Calculated properties

## Ba$_{2}$CuO$_{2}$Br in R$\bar{3}$m, rhombohedral
r²SCAN+rVV10 results
elastic constant (C11): 73.0 GPa
elastic constant (C12): 40.6 GPa
elastic constant (C13): 33.6 GPa
elastic constant (C33): 69.1 GPa
elastic constant (C44): 14.8 GPa
elastic constant (C14): 6.1 GPa

## CaLa$_{3}$ in P4/mmm, tetragonal
r2SCAN results
plasma frequency: 2.60 eV
rms Fermi velocity: 2.97 ×10⁵ m/s
resistivity times mean free path: 23.6 ×10⁻¹⁶ Ω m²
lowest plasma frequency: 2.18 eV
highest plasma frequency: 2.79 eV
resistivity times mean free path along best axis: 20.7 ×10⁻¹⁶ Ω m²

## Ca$_{4}$Zn$_{3}$Ga in R$\bar{3}$m, rhombohedral
r2SCAN results
remark: metallic, and in good metals electrons carry most of the heat
bulk over shear modulus: 1.50
longitudinal sound speed: 4.45 km/s
transverse sound speed: 2.65 km/s
mean sound speed: 2.93 km/s
Debye temperature: 301 K
minimum lattice thermal conductivity: 0.65 W/(m K)

## K$_{2}$NaPuO$_{5}$ in Immm, orthorhombic
r²SCAN shifted to the HSE06 gap results
onset of direct absorption at 1 per μm: 3.42 eV
calculated onset above band gap: 0.23 eV
onset of direct absorption at 10 per μm: 3.64 eV
direct absorption at 589 nm: 0.00 per μm
efficiency of an ideal solar cell 0.5 μm thick by direct absorption: 1.8 %

## ordered Ba$_{0.25}$Sr$_{0.5}$Ca$_{0.25}$Se in P2/m, monoclinic
r²SCAN+rVV10 results
elastic constant (C46): 11.4 GPa

## La2ScRh4Sb3 in P-4m2
r2SCAN results
states at Fermi level with spin-orbit coupling: 0.64 per eV per atom

## MgAu2ZnGa in P3m1
r2SCAN results
electrons per atom (filled shells, Ga 4p): 2.8
band centre from the Fermi level (filled shells, Ga 4p): -3.39 eV

## MgGaSb in Pnma
r2SCAN results
plasma frequency: 1.34 eV
rms Fermi velocity: 4.69 ×10⁵ m/s
resistivity times mean free path: 140 ×10⁻¹⁶ Ω m²
lowest plasma frequency: 1.19 eV
highest plasma frequency: 1.58 eV
resistivity times mean free path along best axis: 104 ×10⁻¹⁶ Ω m²